{"compound": "BSiGeP", "space_group": "Cc, monoclinic", "method": "RPA@r2SCAN", "ΔE_mix vs. I-42d BSi2P and I-42d BGe2P [meV per atom]": 1.922}
{"compound": "B2SiGe3P2", "space_group": "C2, monoclinic", "method": "WC", "ΔE_mix vs. I-42d BSi2P and I-42d BGe2P [meV per atom]": 0.944}